PBE predicts that cubic caesium tetrabromocadmate (space group No. 227) has a formation energy from the elements of -1.40 eV per atom. r²SCAN gives tetragonal intermetallic La$_2$PdIn$_8$ (space group No. 123) a formation energy from the elements of -0.58 eV per atom. PBE gives orthorhombic iron nickel phosphide Fe$_2$NiP$_6$ (space group No. 58) a formation energy from the elements of -0.51 eV per atom. optB86b-vdW gives monoclinic barium lead gold sulfide BaPbAu$_4$S$_4$ (space group No. 5) a formation energy from the elements of -0.60 eV per atom. optB86b-vdW gives rhombohedral holmium yttrium oxide HoYO$_3$ (space group No. 155) a formation energy from the elements of -3.75 eV per atom. r²SCAN predicts that NaSbSe2 (space group P-1) has a formation energy from the elements of -0.73 eV per atom. r2SCAN+D4 predicts that rhombohedral thiazyl fluoride trimer (space group No. 148) has a formation energy from the elements of -0.37 eV per atom. r2SCAN+U predicts that monoclinic yttrium copper titanium oxide Y$_2$CuTiO$_6$ (space group No. 11) has a formation energy from the elements of -3.16 eV per atom. HSE06 predicts that rhombohedral cesium strontium iodide (space group No. 148) has a formation energy from the elements of -1.83 eV per atom. r2SCAN+D4 gives rhombohedral Ge$_2$O$_3$Cl$_2$ (space group No. 148) a formation energy from the elements of -1.47 eV per atom. r²SCAN predicts that tetragonal ytterbium lead oxide Yb$_7$Pb$_3$O$_2$ (space group No. 139) has a formation energy from the elements of -1.55 eV per atom. r2SCAN+rVV10 gives tetragonal Mg$_2$PCl (space group No. 122) a formation energy from the elements of -1.14 eV per atom.